amorphous InGaZnO4 with a low mass density of 5.53 g cm⁻³, Ga atom (with a share of the trapped electrons; neighbours O at 1.86, 1.87 and 1.94 Å; nearest metal In at 2.76 Å; 1.69 Å from the defect) at an O vacancy (charge 0; the missing O was bonded to 2 In and 2 Ga; nearest metals Ga at 1.7 Å, In at 1.8 Å, In at 2.4 Å, Ga at 2.5 Å and In at 3.3 Å)
functional: LAK ΔSCF on r2SCAN geometries
remark: not checked against measurements; a learned potential made the glass
XPS chemical shift ΔEb of the Ga 2p level relative to its mean in the defect-free film: -0.48 eV